DFT results

ωB97M-V//ωB97X-D3(BJ) gives the gas-phase dissociative ionization e⁻ + tBuOH → OtBu⁺ (rearranged) + H + 2 e⁻ (parent molecule: tert-butanol) a thermochemical threshold energy at 0 K of 10.27 eV.